Computed values

r2SCAN+U shifted to the HSE06 gap predicts that CsCrP₂O₇ (P2₁/c) has a refractive index in the long-wavelength limit of 1.68, an ε_∞ of 2.82, an optical constant n at 589 nm of 1.70, a long-wavelength birefringence of 0.024, a birefringence value (Δn) at λ = 589 nm of 0.027 and a ν_d of 54. r2SCAN+rVV10 shifted to the HSE06 gap predicts that CsYAs₂S₇ (C2) has a refractive index in the long-wavelength limit of 2.22, an ε_∞ of 4.91, an optical constant n at 589 nm of 2.34, a long-wavelength birefringence of 0.058, a birefringence value (Δn) at λ = 589 nm of 0.087 and a photon energy at which the direct absorption coefficient reaches 1 μm⁻¹ of 2.94 eV. r2SCAN+rVV10 shifted to the HSE06 gap predicts that NH₄MgPO₄·6H₂O (Pmn2₁) has a refractive index in the long-wavelength limit of 1.49, an ε_∞ of 2.22, an optical constant n at 589 nm of 1.50, a long-wavelength birefringence of 0.008, a birefringence value (Δn) at λ = 589 nm of 0.008 and a ν_d of 85. Measurements on it find a refractive index of 1.496 (struvite, at 589 nm, single value) and a size of the birefringence of 0.009 (struvite, single crystal, at 589 nm). r2SCAN+rVV10 shifted to the HSE06 gap gives C₂H₆BiN₉OS (P1̄) a refractive index in the long-wavelength limit of 2.04, an ε_∞ of 4.18, an optical constant n at 589 nm of 2.13, a long-wavelength birefringence of 0.552, a birefringence value (Δn) at λ = 589 nm of 0.628 and a ν_d of 16. r2SCAN+U shifted to the HSE06 gap predicts that Sr₃GdCoO₆ (R3̄c) has a refractive index in the long-wavelength limit of 2.00, an ε_∞ of 4.01, an optical constant n at 589 nm of 2.05, a long-wavelength birefringence of 0.092, a birefringence value (Δn) at λ = 589 nm of 0.103 and a ν_d of 28. r2SCAN shifted to the HSE06 gap gives Tl3Sc2VS6 (C2/m) a refractive index in the long-wavelength limit of 2.83, an ε_∞ of 8.01, an optical constant n at 589 nm of 2.95, a long-wavelength birefringence of 0.247, a birefringence value (Δn) at λ = 589 nm of 0.279 and a photon energy at which the direct absorption coefficient reaches 1 μm⁻¹ of 1.29 eV. r2SCAN+rVV10 shifted to the HSE06 gap predicts that Ac2GeCl2 (P-3m1) has a refractive index in the long-wavelength limit of 3.00, an ε_∞ of 9.00, an optical constant n at 589 nm of 2.80, a long-wavelength birefringence of 0.389, a birefringence value (Δn) at λ = 589 nm of 0.590 and a photon energy at which the direct absorption coefficient reaches 1 μm⁻¹ of 1.12 eV. r2SCAN+rVV10 shifted to the HSE06 gap predicts that SrCaI4 (P2/m) has a refractive index in the long-wavelength limit of 1.90, an ε_∞ of 3.62, an optical constant n at 589 nm of 1.95, a long-wavelength birefringence of 0.021, a birefringence value (Δn) at λ = 589 nm of 0.024 and a ν_d of 25.